First-principles data

According to r²SCAN, Rb₃Na₄Au₄ (Immm) has a density of states at the Fermi level of 0.35 per eV per atom.

At the r²SCAN level, Mn₂Ni₄Zn₃ (P3̄m1) shows a density of states at the Fermi level of 0.37 per eV per atom.